Crystal	System	Method	Remark	Lowest segregation energy, referenced to a substitutional site in bulk Mo (negative values favour segregation) [eV]
bcc Mo Σ13 (431)[$\bar{1}$11] symmetric tilt grain boundary containing F	one solute atom per 1.01 nm²	RPBE	the same calculation in r2SCAN missed its lab check	-2.11